* tetragonal ordered HgSe0.8Te0.2 (I-4m2, #119), uniaxial [001] strain of -3%, laterally clamped: DFT (PBEsol) strain energy per atom 5.099 meV atom⁻¹, σ (uniaxial, tension positive) -1.800 GPa